According to r²SCAN, cubic Ir$_2$CuSn [Fm$\bar{3}$m, no. 225] has a states at the Fermi level per eV per atom of its element (Ir 5d) of 0.42, a states at the Fermi level per eV per atom of its element (Cu 3d) of 0.18, a states at the Fermi level per eV per atom of its element (Sn 5s) of 0.011 and a states at the Fermi level per eV per atom of its element (Sn 5p) of 0.096.
At the r²SCAN level, tetragonal Th$_2$Hg [I4/mcm, no. 140] shows a states at the Fermi level per eV per atom of its element (Th 6d) of 0.99, a states at the Fermi level per eV per atom of its element (Th 5f) of 0.29 and a states at the Fermi level per eV per atom of its element (Hg 5d) of 0.034.
At the r²SCAN level, orthorhombic Y$_2$Fe$_3$Ga$_9$ [Cmcm, no. 63] shows a states at the Fermi level per eV per atom of its element (Y 4d) of 0.46, a states at the Fermi level per eV per atom of its element (Fe 3d) of 0.87, a states at the Fermi level per eV per atom of its element (Ga 4s) of 0.022 and a states at the Fermi level per eV per atom of its element (Ga 4p) of 0.16.
At the r²SCAN level, cubic MoGa$_4$ [Im$\bar{3}$m, no. 229] shows a states at the Fermi level per eV per atom of its element (Mo 4d) of 0.11, a states at the Fermi level per eV per atom of its element (Ga 4s) of 0.001 and a states at the Fermi level per eV per atom of its element (Ga 4p) of 0.023.
According to r²SCAN, tetragonal Au$_6$InSn [I4/mmm, no. 139] has a states at the Fermi level per eV per atom of its element (Au 5d) of 0.085, a states at the Fermi level per eV per atom of its element (In 5s) of 0.15, a states at the Fermi level per eV per atom of its element (In 5p) of 0.34, a states at the Fermi level per eV per atom of its element (Sn 5s) of 0.11 and a states at the Fermi level per eV per atom of its element (Sn 5p) of 0.39.
At the r²SCAN level, Ba7Pd4Pt [Cm] shows a states at the Fermi level per eV per atom of its element (Ba 5d) of 0.56, a states at the Fermi level per eV per atom of its element (Pd 4d) of 0.049 and a states at the Fermi level per eV per atom of its element (Pt 5d) of 0.038.
At the r²SCAN level, monoclinic LiFeVSe$_3$ [P2$_1$/m, no. 11] shows a states at the Fermi level per eV per atom of its element (Fe 3d) of 0.18, a states at the Fermi level per eV per atom of its element (V 3d) of 0.27 and a states at the Fermi level per eV per atom of its element (Se 4p) of 0.085.
At the r²SCAN level, cubic ZrCuAgZn [F$\bar{4}$3m, no. 216] shows a states at the Fermi level per eV per atom of its element (Zr 4d) of 0.98, a states at the Fermi level per eV per atom of its element (Cu 3d) of 0.076, a states at the Fermi level per eV per atom of its element (Ag 4d) of 0.097 and a states at the Fermi level per eV per atom of its element (Zn 3d) of 0.014.